TaNb2WS8 (Imm2) by r2SCAN+D3(BJ) → lattice constant a 3.290 Å, lattice constant b 24.46 Å, lattice constant c 5.701 Å, density 5.841 g/cm³, mean distance to the nearest neighbour 2.444 Å, mean distance from S to its 3 nearest neighbours 2.451 Å
stannite-type Cu2HgGeS4, lead dopant on a copper site, 1/8 substitution by r2SCAN meta-GGA → lattice constant a 5.650 Å, lattice constant c 10.53 Å, mean distance from the doped site to its 4 nearest neighbours 2.774 Å, change in volume per atom 5.621 %
Sr2Rh5Zn5 (Pmmm) by r2SCAN meta-GGA → lattice constant a 4.016 Å, lattice constant b 5.588 Å, lattice constant c 9.290 Å
Mn3Fe4 (Fmm2), cobalt dopant on a manganese site (next to 2 Fe and 6 Mn), x_Co = 16.7% by DFT (PBEsol) (remark: doubtful) → lattice constant a 2.780 Å, lattice constant b 3.924 Å, lattice constant c 27.76 Å, mean distance from the doped site to its 8 nearest neighbours 2.417 Å, change in volume per atom 1.076 %
ordered Si0.5Ge0.5 (C2) by r2SCAN meta-GGA → lattice constant a 12.40 Å, lattice constant b 5.548 Å, lattice constant c 8.771 Å
K4AuCuAs2 (C2/m) by r2SCAN meta-GGA → lattice constant a 7.656 Å, lattice constant b 9.967 Å, lattice constant c 5.960 Å
Ca3Gd4O9 (R3), yttrium dopant on a calcium site (site 2 of 3), 1/6 substitution by DFT (PBEsol) → lattice constant a 5.821 Å, lattice constant c 25.32 Å, mean distance from the doped site to its 3 nearest neighbours 2.228 Å, change in volume per atom 0.872 %
Pd5AgP (P4/mmm) by r2SCAN meta-GGA → lattice constant a 3.931 Å, lattice constant c 6.923 Å
Hf2Ta3Nb2C7 (R-3m), silicon dopant on a carbon site (next to 3 Nb and 3 Ta), x_Si = 4.76% by r2SCAN meta-GGA → lattice constant a 3.217 Å, lattice constant c 55.19 Å, mean distance from the doped site to its 6 nearest neighbours 2.440 Å, change in volume per atom 2.357 %
Ba2Ag4InSn3 (C222), cadmium dopant on a tin site (5-fold site), 1/9 substitution by r2SCAN meta-GGA → lattice constant a 6.847 Å, lattice constant b 6.850 Å, lattice constant c 11.46 Å, mean distance from the doped site to its 5 nearest neighbours 2.880 Å, change in volume per atom 0.195 %
SnSb2Te4 (R-3m), manganese dopant on an antimony site, 1/8 substitution by r2SCAN+rVV10 → lattice constant a 4.295 Å, lattice constant c 41.65 Å, mean distance from the doped site to its 6 nearest neighbours 2.951 Å, change in volume per atom -2.733 %
Ba4GaTaO8 (Cmmm), arsenic dopant on an oxygen site (next to 1 Ga and 1 Ta), 1/24 substitution by r2SCAN meta-GGA → lattice constant a 5.951 Å, lattice constant b 13.12 Å, lattice constant c 5.967 Å, mean distance from the doped site to its 2 nearest neighbours 2.454 Å, change in volume per atom 6.135 %
Pt2Te (C2/m), Pb substituting for Pt (8-fold site), 1 in 24 by r2SCAN meta-GGA → lattice constant a 12.24 Å, lattice constant b 3.854 Å, lattice constant c 5.276 Å, mean distance from the doped site to its 8 nearest neighbours 3.029 Å, change in volume per atom 4.650 %
TaReSi (P31m) by r2SCAN meta-GGA → lattice constant a 6.836 Å, lattice constant c 3.276 Å
cubic BaNbO3, aluminum dopant on a niobium site, 1/7 substitution by r2SCAN meta-GGA → lattice constant a 4.070 Å, mean distance from the doped site to its 6 nearest neighbours 1.987 Å, change in volume per atom -2.186 %
ordered In0.4Ga0.6As0.4Sb0.6 (Imm2) by r2SCAN meta-GGA → lattice constant a 4.329 Å, lattice constant b 4.329 Å, lattice constant c 30.64 Å, density 5.517 g/cm³, mean distance to the nearest neighbour 2.617 Å, shortest distance between two atoms 2.535 Å